Simulation summary

crystal & symmetry & case & method & A(¹³C) principal value (smallest in magnitude) [MHz] & ¹³C hyperfine principal value A2 (intermediate in magnitude) [MHz] & ¹³C hyperfine principal value Azz (largest in magnitude) [MHz] & core-polarization contribution to the ¹³C isotropic hyperfine coupling constant [MHz] \\
\hline
4H-silicon carbide & - & Mg-F pair (Mg(Si)–F(i)), 4H polytype, charge 0, spin 1/2, on the quasi-cubic site of Si, about Cs symmetry, nucleus: C with 3 Si at 1.81 to 1.83 Å and 1 Mg at 2.02 Å, 3.61 Å from the atom with the most spin, mean of 2 alike & hybrid DFT (HSE06) & -0.56 & -0.61 & 11.0 & -4.18 \\
carbon (C) & Fd-3m, cubic & Ge-O pair (Ge(C)–O(C)), charge +1, spin 1/2, about Cs symmetry, nucleus: C with 4 C at 1.53 to 1.55 Å, 2.33 Å from the atom with the most spin & hybrid DFT (HSE06) & 25.1 & 25.7 & 36.4 & -3.04 \\